amorphous InGaZnO4, Ga atom (bonded to 4 O; 3.72 Å from the defect) at an O vacancy holding two H (charge +2; as one H on metal and a hydroxyl; the missing O was bonded to 2 In and 1 Ga; nearest metals Ga at 1.8 Å, In at 2.1 Å, In at 3.0 Å, Ga at 3.7 Å and Ga at 3.7 Å) | r2SCAN (remark: such values missed their lab check; a learned potential made the glass) | ⁷¹Ga quadrupole coupling C_Q (eQV_zz/h) -14.2 MHz | η (EFG) 0.74